DFT (r2SCAN) predicts that the N_{i} defect in 4H-silicon carbide [P63mc, #186] (lowest-energy configuration for each charge state) (remark: not checked against measurements) has a relaxation volume for q = -1, EF at the VBM of 10.8 Å³, a trace of the relaxation volume tensor for q = -1, EF at the CBM of 10.4 Å³, a formation energy shift per percent of tensile biaxial (001) strain, q = -1, at EF = EV of -365 meV/%, a dE_f/dε for uniaxial stress ∥ [100] (ε > 0 in tension, q = -1, EF = E_VBM, min. over orientations) of -223 meV/% and a formation energy change per unit tensile strain under [100] uniaxial stress, highest value over orientations, q = -1, EF at the valence band maximum of 9 meV/%. DFT (r2SCAN) predicts that a nearest-neighbor H_{i}–Ti_{Hf} pair in monoclinic hafnium oxide (lowest-energy configuration for each charge state) (remark: not checked against measurements) has a relaxation volume in charge state 0 of -2.2 Å³.